Simulation summary

Task: estimate the GGA-PBE result for Hg₃Zn₅S₈ (space group P3m1) (biaxially strained by +2% in the (0001) plane).
Answer: average volume per atom 23 Å3/atom

Q: What does GGA-PBE give for Ag₅CoSn₂ (space group Pmm2) (under 2.5 GPa)?
A: The average volume per atom is 18 Å3/atom.

Q: What does r²SCAN give for Nb2Mo2CN3 (space group P2/m)?
A: The D(E) averaged from about 0.2 eV below to about 0.2 eV above E_F is 0.256 states/eV per atom.

Task: estimate the HSE06@PBE result for Au₂O₃ (space group Fdd2) (under uniaxial strain of +2.4% in the [001] direction).
Answer: computed E_g 2.6 eV

Task: estimate the GGA-PBEsol result for CdZnW₂O₈ (space group P2) (remark: doubtful).
Answer: reciprocal of the direction-averaged inverse hole effective mass 1.069 m₀

Q: What does rVV10 give for Ge₂SbInTe₅ (space group P3m1) (20% unlike-species pairs, P3m1 ordering)?
A: The average volume per atom is 31 Å3/atom.

Task: estimate the PET-OMat-S (machine-learned potential) result for Mg₇Se₂Te₅ (space group R3m).
Answer: formation enthalpy -1.0 eV per atom

Task: estimate the GGA-PBEsol result for BaCaTi₂O₆ (space group P4/mmm).
Answer: average volume per atom 12 Å3/atom

Q: What does CHGNet 0.3.0 (machine-learned potential) give for PtCu (space group P3m1) (biaxially strained by +1.5% in the (0001) plane)?
A: The strain energy is 4.447 meV atom⁻¹ and the mean in-plane normal stress in the tension-positive convention is 3.264 GPa.

Q: What does HSE06@PBE give for an atomically thin sheet of HfO₂ (fixed PtO₂ cell)?
A: The E_vac − E_CBM is 2.7 eV.

Q: What does HSEsol give for Y₂ScAlO₆ (space group P6̄m2) (biaxially strained by +0.5% in the (0001) plane)?
A: The computed E_g is 4.8 eV.

Task: estimate the GGA-PBEsol result for Mg₄HfTiSe₈ (space group P222₁).
Answer: formation enthalpy -1.2 eV per atom

Q: What does PBE+D3 give for AuAlI4 (space group R-3m) (at 1 GPa)?
A: The D(E) averaged from about 0.2 eV below to about 0.2 eV above E_F is 0.867 states/eV per atom.

Task: estimate the GGA-PBE result for LiAsO₂ (space group R3̄m) (fixed LiSbO₂ cell).
Answer: average nearest-neighbor distance 2.313 Å and mean bond length between the As site and its 6 nearest neighbours 2.277 Å

Q: What does GGA-PBEsol give for PtAg (space group P6₃/mmc)?
A: The compression modulus is 198 GPa.

Q: What does r²SCAN give for SrAl₂PbO₆ (space group P4/mmm) (under 1.5 GPa)?
A: The volumetric strain is -0.897 %.